{"compound": "Mg_Ga+H near the a-SiO2/a-InGaZnO4 interface (model 2)", "system": "z = 3.9 Å into amorphous InGaZnO4, with z = 0 at interface 1", "method": "HSE06", "remark": "one site in one model", "total spin magnetization in charge state +2 [μB]": 0.00}
{"compound": "Si vacancy near the interface of SiO2 on Si(001) under 1.5% biaxial compression", "system": "d = 7.7 Å into Si from interface 1, 4 bonded Si neighbours", "method": "HSE06", "remark": "one site in one model", "total spin magnetization in charge state -2 [μB]": 0.00, "shortest Si···Si separation across the vacancy, charge state -2 [Å]": 2.56}
{"compound": "interstitial H near the interface of nitrided SiO2 on the polar faces of 4H-SiC", "system": "1.1 Å into the amorphous SiO2 from interface 1, the Si face, (0001), of 4H-SiC against nitrided SiO2, bonded to 1 C at charge +2, bonded to 1 Si at charge -1", "method": "HSE06", "remark": "one site in one model", "total spin magnetization in charge state 0 [μB]": 1, "shortest bond length of the H atom, to C, charge state 0 [Å]": 1.097, "IAO atomic charge of H for the defect in charge state 0 [e]": 0.18, "largest atomic Hirshfeld spin population, on Si, charge state 0 [μB]": 0.53}
{"compound": "beryllium on the boron site in freestanding monolayer h-BN", "method": "HSE06", "remark": "such sites, shapes and spins missed their lab check", "net spin magnetic moment (q = +1) [μB]": 2, "d_min(Be–N) in charge state +1 [Å]": 1.56, "QB(Be) at q = +1 [e]": 1.69, "net spin magnetic moment (q = 0) [μB]": 1, "d_min(Be–N) in charge state 0 [Å]": 1.54, "QB(Be) at q = 0 [e]": 1.70}
{"compound": "V_O + NH complex near the a-Al2O3/a-InGaZnO4 interface", "system": "z = 0.7 Å into amorphous InGaZnO4, with z = 0 at interface 2", "method": "HSE06", "remark": "one site in one model", "total spin magnetization in charge state 0 [μB]": 0.00}
{"compound": "interstitial H near the a-HfO2/a-InGaZn4O7 interface", "system": "depth of 5.8 Å in amorphous InGaZn4O7 from interface 1, 1 O neighbor(s) in charge state +1, 1 In neighbor(s) in charge state -1", "method": "HSE06", "remark": "one site in one model", "total spin magnetization in charge state +1 [μB]": 0.00, "shortest bond length of the H atom, to O, charge state +1 [Å]": 0.969, "IAO atomic charge of H for the defect in charge state +1 [e]": 0.37}